[TASK on r2SCAN geometries] wurtzite-phase CdSe (P6_3mc) with an Al concentration of 4.9×10²⁰ cm⁻³ (2.78% of the Cd sites), non-SOC calculation, ordered array of charge-neutral dopants, undoped r2SCAN+rVV10 cell parameters (remark: not checked against measurements): number of free electrons donated by each dopant atom = 1
[TASK on r2SCAN geometries] tellurium-doped AlP (F-43m) with a dopant concentration of 3.8×10²⁰ atoms/cm³ (1.56% of the phosphorus replaced), neutral dopants arranged periodically, fixed undoped r2SCAN cell, without spin-orbit interaction (remark: not checked against measurements): number of free electrons donated by each dopant atom = 1